First-principles data

Compound  Space group  Theory  States at the Fermi level [per eV per atom]
Ni3P  Pnma  r2SCAN  0.56
InPd₂Y₂  Cmmm  r2SCAN  0.46
Ta₅B₂As  I4/mcm  r2SCAN  0.20
RhCo₂Zr₃  P4/mmm  r2SCAN  0.62
Au₂Cu₄Pt₃  C2/m  r2SCAN  0.35
Ga₅Ti₂Zr  I4/mmm  r2SCAN  0.43
Ba3Pd8Ag  R3m  r2SCAN  0.50
IrRhMoV  Pmmm  r2SCAN  0.79
ZnPd₈Se₂  Cm  r2SCAN  0.45
Sr2Pt3Zn  P63/mmc  r2SCAN  0.45
Zn₃Pd₂Ni  P3̄m1  r2SCAN  0.49
Tm  R3̄m  r2SCAN  0.69